Within r2SCAN, HfGe3Zr4N2 [Fmmm, No. 69] is found to have a lowest zone-center optical phonon frequency (negative if imaginary) of -167.8 cm-1.

Within r2SCAN, Sc6TeSe12 [R-3, No. 148] is found to have a calculated band-gap energy of 0.00 eV.